Relaxed structures from a DFT study of these cases:
- C on O's site with added H near the interface of amorphous Al2O3 on amorphous InGaZn4O7
- C on O's site near the interface of amorphous Al2O3 on amorphous InGaZn4O7

They can include metastable forms and reference structures, such as a clean host or a free molecule. Learned potentials proposed many of the starting structures, and made any amorphous part.

A periodic cell (Al52CGa11In11O154Zn44, charge +4), relaxed in HSE06:
273
Lattice="11 0 0 0 11 0 0 0 25.5228" pbc="T T T"
Zn 3.582 4.407 0.027
Zn 0.576 1.369 0.14
O 5.534 3.909 0.151
O 8.574 7.763 0.185
Al 10.701 4.601 0.344
Zn 2.257 6.99 0.373
Zn 10.527 7.9 0.413
Zn 5.108 8.675 0.352
Ga 6.657 0.499 0.495
In 7.585 5.839 0.646
O 7.002 9.728 0.571
O 3.219 8.862 0.766
Zn 8.632 2.323 1.366
O 3 5.61 1.423
O 6.029 7.216 1.4
O 3.958 1.877 1.652
O 10.438 1.569 1.784
O 7.775 3.999 2.03
O 6.886 1.37 2.097
O 10.849 4.489 2.135
O 0.88 7.603 2.091
In 7.733 8.456 2.111
In 5.738 3.195 2.205
Zn 4.477 6.536 2.328
Zn 1.361 5.701 2.546
O 8.689 6.616 2.592
Zn 2.369 8.896 2.583
Zn 10.653 10.898 2.707
Ga 3.06 0.971 2.986
O 9.518 9.358 2.965
O 1.663 10.703 2.968
Zn 0.321 2.788 3.135
O 4.912 4.88 3.248
Zn 10.457 7.663 3.459
In 8.929 4.812 3.608
O 3.796 7.902 3.598
O 6.948 9.576 3.655
O 4.381 0.003 3.815
Zn 6.31 0.621 3.81
O 2.167 2.429 3.787
O 5.482 2.518 4.332
O 1.941 5.449 4.433
Zn 5.241 8.978 4.397
In 3.463 3.871 4.495
Ga 8.644 9.998 4.605
O 10.179 3.386 4.682
O 10.268 0.168 4.756
Zn 5.767 5.741 4.769
O 0.96 8.421 4.811
Zn 1.083 10.389 4.946
O 9.939 6.347 5.044
Zn 2.617 7.282 5.035
O 7.566 4.999 5.264
O 7.648 0.411 5.36
O 6.354 7.37 5.546
Zn 4.24 0.518 5.677
In 0.352 4.846 5.701
Zn 9.367 1.559 5.863
Ga 8.132 6.861 5.872
O 8.907 8.657 5.874
O 4.605 4.658 5.999
In 6.396 3.231 6.105
O 2.361 0.222 6.165
O 4.977 9.722 6.2
In 10.79 7.996 6.489
O 1.658 3.573 6.717
O 3.24 7.659 6.833
Zn 1.409 1.664 6.901
Zn 6.582 10.728 6.858
O 5.357 1.436 7.031
O 8.139 2.466 7.123
Zn 5.287 8.047 7.148
Zn 2.836 9.584 7.296
O 0.464 6.18 7.423
O 10.639 1.404 7.594
O 8.57 6.794 7.747
O 0.845 9.247 7.696
Zn 4.561 5.126 7.858
O 6.1 3.971 8.155
Zn 2.17 6.909 8.217
O 6.749 9.629 8.446
Zn 4.132 1.223 8.527
Zn 9.619 2.793 8.503
Ga 1.823 3.836 8.534
O 5.566 6.713 8.535
Zn 10.994 10.733 8.512
Zn 6.859 2.244 8.641
Zn 7.198 5.524 8.579
O 2.475 2.148 8.941
Zn 10.143 5.709 8.861
O 3.803 10.322 8.864
O 2.991 5.165 9.007
In 8.239 8.388 9.113
O 8.68 4.447 9.268
O 0.286 4.017 9.505
O 9.434 10.041 9.639
O 5.617 1.394 9.907
O 2.28 7.684 9.971
Zn 5.619 10.232 9.983
O 8.506 1.987 10.114
O 1.108 10.897 10.204
O 10.227 7.035 10.31
Zn 5.49 7.306 10.355
O 7.444 7.187 10.632
In 2.817 9.621 10.563
Ga 8.42 0.249 10.682
In 1.977 1.665 10.924
Ga 8.288 3.696 10.914
Zn 3.367 5.301 10.918
Ga 0.883 7.242 11.017
O 4.683 8.86 11.173
Zn 10.764 9.968 11.224
Ga 5.359 2.424 11.37
O 3.66 3.282 11.388
O 7.025 10.371 11.367
O 6.548 3.841 11.457
Zn 0.206 4.334 11.471
O 3.344 0.34 11.766
Zn 8.916 6.856 11.828
O 9.349 4.835 11.942
O 4.774 6.176 11.922
O 1.576 5.749 11.98
O 0.445 2.486 12.113
O 0.705 8.645 12.142
O 9.506 0.05 12.195
Zn 6.288 5.344 12.63
Zn 4.704 7.988 12.928
Ga 9.988 1.602 12.99
Zn 7.551 9.518 12.967
O 5.49 1.628 13.112
O 8.358 2.501 13.182
Zn 3.45 3.519 13.246
Al 3.953 0.645 13.375
O 8.814 8.05 13.515
Al 1.991 6.284 13.716
Zn 9.063 4.37 13.825
O 3.001 7.723 13.789
Zn 10.762 8.463 13.863
O 2.896 1.86 14.002
O 7.561 5.639 14.099
O 6.24 8.412 14.134
Ga 7.043 1.656 14.206
Zn 1.152 2.524 14.323
O 2.634 4.77 14.316
O 4.167 10.174 14.329
O 10.774 1.176 14.528
O 10.705 3.926 14.531
O 0.527 6.796 14.534
O 7.117 10.79 14.607
O 1.093 9.715 14.703
O 5.478 4.167 14.821
Al 2.744 9.117 14.866
Al 7.639 7.471 14.967
Al 5.675 9.783 15.335
C 4.635 3.54 15.633
Al 6.787 5.062 15.624
Al 0.177 10.904 15.609
O 7.841 1.785 15.929
O 5.014 2.395 15.908
O 9.569 10.142 15.991
Al 2.837 4.416 16.144
O 6.393 6.633 16.118
Al 8.038 0.028 16.189
Al 10.846 3.886 16.244
O 1.535 3.212 16.286
Al 0.701 6.727 16.273
O 8.948 7.376 16.305
O 2.395 6.161 16.357
O 3.186 8.855 16.503
O 5.386 0.007 16.691
O 7.969 4.399 16.688
O 6.718 9 16.665
O 10.65 5.495 16.931
O 0.895 0.508 17.009
O 0.451 8.274 17.108
Al 9.732 8.766 17.111
O 10.004 2.869 17.305
Al 5.016 1.516 17.515
Al 8.15 2.683 17.516
Al 1.622 1.932 17.588
Al 8.942 5.695 17.575
Al 3.402 6.282 17.845
Al 6.397 7.456 17.756
Al 2.051 8.872 17.814
O 7.76 0.024 17.925
O 3.312 1.531 17.983
O 3.221 4.527 17.972
Al 6.191 10.191 18.079
O 6.303 2.614 18.167
O 5.045 6.446 18.405
O 7.748 6.607 18.55
O 2.454 7.394 18.704
O 9.539 9.444 18.726
O 1.171 2.912 18.981
O 5.785 8.777 19.004
O 2.258 10.148 18.957
O 8.844 1.972 19.116
O 9.257 4.658 19.085
Al 10.272 3.125 19.16
Al 9.012 0.2 19.314
O 5.201 0.355 19.254
Al 3.37 0.44 19.396
Al 2.588 4.096 19.627
Al 5.865 3.154 19.784
O 1.204 5.335 20.025
O 4.047 3.032 20.144
O 6.541 4.739 20.12
Al 5.272 5.948 20.119
Al 10.037 8.569 20.144
Al 8.218 5.65 20.157
O 10.707 0.307 20.306
O 0.751 8.472 20.258
Al 1.978 7.057 20.388
O 9.328 7.059 20.457
Al 1.211 10.205 20.526
O 3.642 5.549 20.595
Al 5.002 8.655 20.602
O 7.818 10.796 20.593
O 2.474 0.491 20.9
Al 6.222 0.408 20.967
O 10.568 3.098 20.97
O 3.306 8.345 21.023
O 6.034 2.129 21.202
O 5.885 7.216 21.183
Al 0.599 4.455 21.42
O 5.265 10.065 21.581
Al 10.774 1.495 21.711
O 9.571 9.221 21.713
Al 4.363 2.626 21.899
O 2.217 3.812 21.973
O 8.436 5.571 22.021
O 1.857 6.624 22.142
Al 9.06 7.31 22.212
Al 8.463 10.508 22.274
O 0.958 10.15 22.439
O 9.258 1.165 22.542
Al 3.316 5.343 22.496
Al 2.365 0.377 22.687
O 4.023 1.162 22.818
O 4.753 4.107 22.813
Al 3.013 8.07 22.785
O 6.852 0.339 22.942
O 1.087 1.694 22.96
O 10.827 4.84 22.977
O 7.665 7.957 23.014
O 4.249 6.826 23.143
Al 6.008 7.239 23.093
Al 8.991 4.603 23.348
O 10.467 7.508 23.293
O 7.581 3.416 23.397
Al 10.637 9.329 23.415
Al 5.072 10.567 23.376
Al 7.901 1.697 23.533
O 3.292 9.844 23.484
Al 0.847 6.365 23.671
Al 1.659 3.323 23.758
O 8.982 9.977 23.94
Al 6.074 4.248 24.002
O 2.307 5.105 24.065
O 5.771 8.892 24.054
O 6.569 5.905 24.208
O 1.959 7.874 24.221
Al 7.725 8.896 24.564
O 3.046 2.769 24.717
Al 2.136 9.58 24.996
O 5.07 0.404 25.076
O 0.43 3.204 25.108
O 9.097 4.759 25.126
O 0.321 9.536 25.121
O 7.999 1.488 25.249
O 2.194 0.352 25.385
O 0.377 6.158 25.435
Al 3.647 1.372 25.501

A periodic cell (Al52CGa11In11O154Zn44, charge +3, net moment 1 μB), relaxed in HSE06:
273
Lattice="11 0 0 0 11 0 0 0 25.5228" pbc="T T T"
Al 3.652 1.38 0.003
Zn 3.588 4.417 0.03
Zn 0.583 1.381 0.147
O 5.544 3.929 0.163
O 8.576 7.766 0.188
Al 10.71 4.609 0.342
Zn 2.255 7.004 0.387
Zn 10.53 7.913 0.406
Zn 5.112 8.675 0.374
Ga 6.667 0.51 0.507
O 7.015 9.74 0.586
In 7.587 5.84 0.656
O 3.223 8.868 0.78
Zn 8.636 2.334 1.387
O 3.002 5.617 1.427
O 6.032 7.216 1.416
O 3.961 1.895 1.67
O 10.441 1.575 1.791
O 7.774 4.007 2.044
O 6.888 1.379 2.112
O 10.857 4.492 2.132
O 0.883 7.606 2.092
In 7.739 8.456 2.118
In 5.738 3.203 2.226
Zn 4.476 6.536 2.343
Zn 1.364 5.702 2.557
O 8.696 6.616 2.591
Zn 2.366 8.903 2.598
Zn 10.652 10.904 2.722
Ga 3.052 0.975 2.995
O 9.519 9.358 2.968
O 1.657 10.704 2.987
Zn 0.32 2.795 3.143
O 4.902 4.883 3.267
Zn 10.46 7.663 3.471
In 8.928 4.82 3.626
O 3.789 7.902 3.608
O 6.944 9.573 3.656
O 4.377 0.01 3.814
Zn 6.301 0.625 3.823
O 2.163 2.435 3.79
O 5.487 2.527 4.347
O 1.939 5.442 4.442
Zn 5.246 8.963 4.409
In 3.46 3.864 4.522
Ga 8.634 9.989 4.613
O 10.175 3.385 4.685
O 10.253 0.163 4.762
Zn 5.753 5.738 4.796
O 0.943 8.408 4.818
Zn 2.606 7.279 5.044
Zn 1.06 10.377 4.975
O 9.941 6.33 5.051
O 7.559 5.001 5.272
O 7.638 0.404 5.362
O 6.342 7.372 5.556
Zn 4.221 0.514 5.681
In 0.353 4.832 5.719
Zn 9.357 1.547 5.881
Ga 8.114 6.847 5.9
O 8.899 8.64 5.867
O 4.602 4.648 6.024
In 6.393 3.232 6.137
O 2.348 0.221 6.166
O 4.962 9.725 6.191
In 10.774 7.967 6.506
O 1.666 3.566 6.729
O 3.222 7.651 6.84
Zn 6.561 10.748 6.861
O 5.328 1.44 7.037
Zn 1.417 1.651 6.958
O 8.116 2.435 7.139
Zn 5.284 8.073 7.173
Zn 2.805 9.569 7.292
O 0.464 6.16 7.438
O 10.623 1.405 7.596
O 0.818 9.27 7.658
O 8.584 6.788 7.757
Zn 4.579 5.121 7.887
O 6.126 3.987 8.181
Zn 2.186 6.865 8.232
O 6.712 9.607 8.416
Zn 4.116 1.188 8.543
Zn 9.599 2.775 8.52
O 5.541 6.724 8.53
Zn 10.97 10.73 8.518
Ga 1.834 3.82 8.555
Zn 6.84 2.253 8.687
Zn 7.203 5.554 8.719
O 2.445 2.106 8.928
Zn 10.145 5.685 8.893
O 3.779 10.285 8.853
O 3.006 5.136 9.039
In 8.209 8.394 9.108
O 8.696 4.402 9.299
O 0.305 4.004 9.532
O 9.433 10.016 9.628
O 5.6 1.339 9.915
O 2.238 7.663 9.968
Zn 5.593 10.194 9.99
O 8.483 1.94 10.124
O 1.067 10.883 10.202
O 10.24 6.987 10.352
Zn 5.471 7.273 10.37
O 7.447 7.051 10.511
In 2.784 9.587 10.55
Ga 8.404 0.203 10.684
In 1.935 1.649 10.941
Ga 8.264 3.646 10.951
Zn 3.375 5.215 10.975
Ga 0.891 7.196 11.068
O 4.657 8.837 11.179
Zn 10.749 9.941 11.242
O 7.079 10.177 11.294
Ga 5.31 2.371 11.388
O 3.582 3.204 11.396
O 6.5 3.793 11.379
Zn 0.182 4.311 11.5
O 3.295 0.281 11.727
Zn 8.869 6.807 11.808
O 4.787 6.163 11.892
O 9.32 4.802 11.967
O 1.579 5.703 12.033
O 0.379 2.454 12.122
O 9.465 0.005 12.218
O 0.714 8.629 12.157
Zn 6.189 5.186 12.719
Zn 4.717 7.949 12.938
O 5.462 1.462 13.046
Ga 9.925 1.572 13.018
Zn 7.586 9.546 13.019
O 8.308 2.495 13.182
Al 3.905 0.563 13.334
Zn 3.443 3.381 13.324
O 8.813 7.975 13.495
Al 2.006 6.199 13.782
O 3.021 7.642 13.827
Zn 9.027 4.343 13.854
Zn 10.758 8.401 13.866
O 2.798 1.71 13.991
O 5.154 4.037 13.975
O 6.27 8.413 14.139
O 7.529 5.57 14.192
Ga 6.942 1.791 14.296
Zn 1.113 2.523 14.336
O 4.147 10.111 14.31
O 2.568 4.656 14.4
O 10.745 1.152 14.538
O 10.665 3.909 14.58
O 0.549 6.769 14.579
O 7.119 10.844 14.615
O 1.084 9.671 14.708
Al 7.622 7.37 14.931
Al 2.735 9.06 14.87
C 5.539 3.589 15.152
Al 5.673 9.845 15.295
Al 0.179 10.878 15.602
Al 6.809 4.973 15.782
O 4.469 3.163 15.936
O 7.938 1.811 15.962
O 9.56 10.136 15.991
Al 8.054 0.067 16.185
Al 2.857 4.325 16.184
O 6.398 6.601 16.159
O 1.509 3.189 16.331
Al 10.833 3.902 16.289
Al 0.749 6.721 16.315
O 8.905 7.404 16.33
O 2.434 6.114 16.367
O 3.163 8.852 16.517
O 5.376 0.271 16.586
O 6.513 9.076 16.69
O 8.091 4.415 16.784
O 0.874 0.473 17.023
O 10.674 5.518 16.98
O 0.447 8.272 17.131
Al 9.729 8.776 17.117
Al 4.891 1.855 17.203
O 10.063 2.852 17.38
Al 8.184 2.691 17.529
Al 1.56 1.915 17.617
Al 8.974 5.747 17.635
Al 6.374 7.518 17.767
Al 2.044 8.893 17.833
O 7.73 0.02 17.918
O 3.301 1.58 17.933
Al 3.412 6.276 17.854
O 3.255 4.511 17.991
Al 6.076 10.321 18.047
O 6.247 2.669 18.074
O 5.04 6.482 18.431
O 7.736 6.642 18.583
O 2.444 7.39 18.699
O 9.536 9.467 18.731
O 1.183 2.9 19.037
O 5.778 8.845 19.006
O 2.288 10.189 18.951
O 8.794 1.999 19.146
O 9.296 4.702 19.149
Al 10.264 3.139 19.208
Al 8.972 0.21 19.31
O 5.189 0.331 19.344
Al 3.402 0.511 19.371
Al 5.864 3.126 19.74
Al 2.594 4.085 19.652
O 1.212 5.347 20.03
O 6.54 4.719 20.107
Al 5.284 5.942 20.122
O 4.049 3.005 20.152
Al 8.208 5.678 20.178
O 0.761 8.508 20.241
Al 10.042 8.603 20.152
O 10.707 0.334 20.3
Al 1.974 7.077 20.387
O 9.34 7.088 20.474
Al 1.228 10.245 20.503
O 3.657 5.531 20.605
Al 5.014 8.669 20.594
O 7.821 10.806 20.618
O 2.487 0.527 20.884
Al 6.2 0.384 20.951
O 10.56 3.106 21.009
O 3.314 8.351 21.022
O 6.067 2.123 21.182
O 5.895 7.216 21.179
Al 0.592 4.476 21.426
O 5.305 10.028 21.64
Al 10.786 1.494 21.726
O 9.586 9.248 21.729
Al 4.423 2.617 21.895
O 2.203 3.832 21.977
O 8.422 5.602 22.036
O 1.861 6.642 22.142
Al 9.068 7.336 22.222
Al 8.459 10.522 22.294
O 0.973 10.171 22.425
Al 3.322 5.346 22.492
O 9.273 1.171 22.567
Al 2.391 0.387 22.665
O 4.052 1.162 22.812
O 4.763 4.104 22.818
Al 3.023 8.081 22.784
O 6.862 0.351 22.982
O 1.11 1.695 22.97
O 10.818 4.877 22.977
O 7.667 7.986 23.013
O 4.257 6.831 23.14
Al 6.016 7.254 23.09
O 10.477 7.531 23.303
O 7.587 3.429 23.403
Al 8.99 4.625 23.351
Al 10.648 9.354 23.411
Al 5.093 10.57 23.398
Al 7.912 1.71 23.548
O 3.297 9.86 23.495
Al 0.854 6.381 23.673
Al 1.68 3.324 23.756
Al 6.08 4.262 24.01
O 8.992 9.986 23.958
O 2.317 5.111 24.066
O 5.777 8.889 24.086
O 6.577 5.919 24.211
O 1.974 7.883 24.226
Al 7.728 8.908 24.576
O 3.062 2.771 24.723
Al 2.148 9.594 25.005
O 5.074 0.411 25.098
O 0.441 3.214 25.101
O 9.102 4.767 25.132
O 0.334 9.551 25.118
O 8.005 1.508 25.267
O 2.203 0.359 25.435
O 0.383 6.169 25.435

A periodic cell (Al52CGa11In11O154Zn44, charge +3, net moment 1 μB), relaxed in HSE06:
273
Lattice="11 0 0 0 11 0 0 0 25.5228" pbc="T T T"
Al 3.647 1.402 0.003
Zn 3.59 4.439 0.03
Zn 0.576 1.397 0.149
O 5.547 3.954 0.167
O 8.572 7.786 0.188
Al 10.704 4.63 0.344
Zn 2.248 7.02 0.391
Zn 10.526 7.934 0.407
Zn 5.107 8.687 0.371
Ga 6.662 0.524 0.503
O 7.006 9.753 0.59
In 7.581 5.851 0.657
O 3.221 8.887 0.785
Zn 8.637 2.336 1.392
O 3.001 5.632 1.429
O 6.028 7.226 1.413
O 3.961 1.906 1.672
O 10.44 1.575 1.797
O 7.777 4.009 2.047
O 6.89 1.379 2.114
O 10.858 4.501 2.133
O 0.884 7.612 2.094
In 7.738 8.462 2.118
In 5.742 3.208 2.23
Zn 4.481 6.536 2.346
Zn 1.368 5.708 2.565
O 8.694 6.618 2.59
Zn 2.37 8.902 2.608
Zn 10.652 10.906 2.736
Ga 3.052 0.973 2.991
O 9.517 9.357 2.975
O 1.655 10.702 2.996
Zn 0.326 2.801 3.14
O 4.905 4.886 3.277
Zn 10.46 7.659 3.474
In 8.932 4.821 3.628
O 3.787 7.892 3.615
O 6.94 9.554 3.671
O 4.381 0.001 3.797
Zn 6.305 0.611 3.819
O 2.166 2.43 3.792
O 5.49 2.52 4.344
O 1.941 5.426 4.448
Zn 5.249 8.935 4.427
In 3.468 3.854 4.526
Ga 8.636 9.968 4.628
O 10.181 3.377 4.683
O 10.254 0.145 4.775
Zn 5.75 5.732 4.817
O 0.949 8.388 4.82
Zn 1.061 10.355 4.989
O 9.948 6.314 5.056
Zn 2.614 7.258 5.055
O 7.561 4.992 5.274
O 7.633 0.38 5.37
O 6.344 7.36 5.589
Zn 4.217 0.502 5.659
In 0.358 4.812 5.729
Zn 9.363 1.532 5.884
Ga 8.118 6.824 5.921
O 8.907 8.615 5.879
O 4.609 4.625 6.038
In 6.397 3.215 6.137
O 2.353 0.211 6.168
O 4.915 9.696 6.196
In 10.785 7.939 6.514
O 1.675 3.553 6.75
Zn 6.537 10.707 6.846
Zn 1.42 1.641 6.945
O 3.238 7.595 6.853
O 5.331 1.409 7.016
O 8.135 2.434 7.128
Zn 5.306 8.05 7.22
Zn 2.838 9.529 7.271
O 0.465 6.131 7.453
O 10.632 1.393 7.597
O 0.846 9.251 7.634
O 8.588 6.745 7.775
Zn 4.585 5.083 7.909
O 6.134 3.944 8.193
Zn 2.203 6.809 8.242
O 6.676 9.511 8.367
Zn 4.117 1.128 8.514
Zn 9.612 2.756 8.536
Zn 10.991 10.707 8.493
Ga 1.844 3.787 8.579
O 5.54 6.672 8.575
Zn 6.868 2.212 8.669
Zn 7.213 5.503 8.753
O 2.475 2.079 8.948
Zn 10.146 5.65 8.916
O 3.786 10.229 8.862
O 3.027 5.085 9.087
In 8.186 8.353 9.125
O 8.702 4.354 9.351
O 0.314 3.975 9.554
O 9.446 9.966 9.584
O 5.624 1.254 9.856
O 2.239 7.604 9.973
Zn 5.585 10.103 9.972
O 8.482 1.886 10.113
O 1.063 10.851 10.179
O 10.267 6.93 10.39
Zn 5.485 7.163 10.438
O 7.46 6.986 10.52
In 2.773 9.518 10.546
Ga 8.425 0.147 10.651
In 1.95 1.601 10.943
Ga 8.274 3.573 11.007
Zn 3.396 5.125 11.034
Ga 0.92 7.133 11.104
O 4.66 8.748 11.191
Zn 10.755 9.873 11.197
O 7.133 10.045 11.211
Ga 5.319 2.276 11.319
O 6.495 3.708 11.412
O 3.632 3.134 11.47
Zn 0.182 4.29 11.528
O 3.248 0.187 11.727
Zn 8.876 6.752 11.818
O 9.317 4.768 12.007
O 4.816 6.045 12.012
O 0.416 2.424 12.116
O 1.617 5.65 12.071
O 0.754 8.608 12.145
O 9.479 10.953 12.194
Zn 6.174 5.008 12.844
O 5.506 1.231 12.883
Ga 9.976 1.522 12.977
Zn 4.749 7.899 12.971
Zn 7.601 9.508 12.984
O 8.361 2.456 13.081
Al 3.912 0.473 13.301
Zn 3.706 3.286 13.436
O 8.839 7.942 13.489
Al 2.076 6.147 13.822
O 3.047 7.618 13.846
Zn 10.794 8.366 13.847
Zn 9.01 4.325 13.901
O 2.864 1.665 13.988
Ga 6.935 1.741 14.095
O 6.303 8.421 14.139
O 5.643 3.376 14.178
Zn 1.178 2.512 14.304
O 7.489 5.544 14.26
O 4.159 10.067 14.334
O 2.787 4.631 14.391
O 10.788 1.15 14.513
O 10.691 3.9 14.55
O 0.577 6.727 14.556
O 7.133 10.843 14.564
O 1.095 9.645 14.724
Al 7.66 7.381 14.925
Al 2.749 9.026 14.893
Al 5.706 9.851 15.291
C 5.379 3.859 15.44
Al 0.187 10.876 15.592
O 7.788 1.89 15.857
Al 6.725 5.095 15.908
O 4.374 3.157 16.048
O 9.544 10.189 15.981
Al 8.032 0.136 16.139
Al 2.873 4.335 16.218
O 6.428 6.749 16.186
O 1.511 3.2 16.311
Al 10.831 3.89 16.265
O 2.407 6.119 16.333
Al 0.72 6.73 16.3
O 8.948 7.42 16.31
O 3.16 8.802 16.546
O 5.366 0.286 16.581
O 6.6 9.171 16.704
O 8.043 4.462 16.827
O 0.874 0.481 17.014
O 10.667 5.506 16.959
O 0.426 8.289 17.123
Al 9.712 8.819 17.104
Al 4.87 1.843 17.246
O 10.005 2.851 17.333
Al 8.118 2.705 17.499
Al 1.549 1.929 17.612
Al 8.985 5.77 17.639
Al 3.413 6.353 17.807
Al 6.4 7.602 17.794
Al 2.014 8.903 17.843
O 7.743 0.161 17.886
O 3.274 1.587 17.96
O 3.244 4.591 18.009
Al 6.108 10.39 18.045
O 6.225 2.682 18.09
O 5.037 6.556 18.422
O 7.75 6.691 18.581
O 2.413 7.4 18.698
O 9.5 9.511 18.718
O 1.15 2.95 18.999
O 5.8 8.914 19.008
O 2.277 10.199 18.955
O 8.773 2.068 19.156
Al 10.242 3.18 19.187
O 9.317 4.757 19.156
Al 8.97 0.278 19.303
O 5.184 0.38 19.335
Al 3.391 0.514 19.38
Al 2.584 4.141 19.643
Al 5.85 3.168 19.747
O 1.201 5.375 20.045
O 6.53 4.766 20.091
Al 5.268 5.986 20.109
Al 10.018 8.647 20.141
O 4.034 3.054 20.15
Al 8.207 5.718 20.175
O 0.739 8.536 20.231
O 10.696 0.365 20.291
Al 1.962 7.099 20.388
O 9.326 7.131 20.477
Al 1.213 10.266 20.505
O 3.649 5.573 20.614
Al 5.008 8.709 20.589
O 7.812 10.852 20.604
O 2.472 0.55 20.885
Al 6.195 0.431 20.956
O 10.557 3.129 20.998
O 3.306 8.385 21.015
O 6.046 2.167 21.189
O 5.887 7.256 21.17
Al 0.584 4.492 21.429
O 5.29 10.072 21.631
Al 10.778 1.525 21.721
O 9.575 9.285 21.726
Al 4.394 2.656 21.894
O 2.199 3.856 21.985
O 8.421 5.63 22.033
O 1.855 6.679 22.147
Al 9.063 7.366 22.221
Al 8.45 10.555 22.287
O 0.961 10.197 22.422
Al 3.317 5.378 22.495
O 9.266 1.201 22.564
Al 2.378 0.413 22.667
O 4.036 1.194 22.81
O 4.752 4.135 22.825
Al 3.014 8.11 22.782
O 6.854 0.385 22.97
O 1.099 1.722 22.971
O 10.813 4.901 22.979
O 7.66 8.011 23.013
O 4.251 6.865 23.139
Al 6.009 7.282 23.086
Al 8.984 4.653 23.349
O 10.47 7.562 23.303
O 7.582 3.457 23.403
Al 10.637 9.384 23.413
Al 5.082 10.6 23.394
Al 7.906 1.739 23.547
O 3.286 9.888 23.494
Al 0.848 6.409 23.674
Al 1.673 3.35 23.761
Al 6.074 4.288 24.009
O 8.978 10.016 23.956
O 2.311 5.14 24.07
O 5.77 8.919 24.081
O 6.57 5.946 24.207
O 1.97 7.908 24.233
Al 7.723 8.93 24.576
O 3.054 2.795 24.73
Al 2.143 9.614 25.012
O 5.07 0.438 25.091
O 0.433 3.233 25.105
O 9.096 4.79 25.131
O 0.326 9.577 25.119
O 7.997 1.528 25.265
O 2.199 0.38 25.439
O 0.374 6.19 25.434
